Q: What does r2SCAN+rVV10 give for hexagonal Te2Se in P63mc?
A: The formation energy from the elements is 0.04 eV atom⁻¹.